Computed values

Formula  Case  Theory  Remark  Oxygen K-edge photoabsorption cross section at peak 1 of 3 [Mb]  σ_peak (O K-edge, 2nd of 3 peaks) [Mb]  Absolute height of the 3rd of 3 oxygen K-edge absorption peaks [Mb]
low-density a-InGaZnO₄ model with ρ = 5.24 g·cm⁻³  O atom (neighbours Ga at 1.83 Å (which has 4 O), In at 2.05 Å (5 O), In at 2.18 Å (6 O)), defect-free, quenched sample 4, 1 eV broadening, energy scale calibrated to ZnO's measured peak  r2SCAN with half a core hole  not checked against measurements; a learned potential made the glass  1.07  1.09  0.40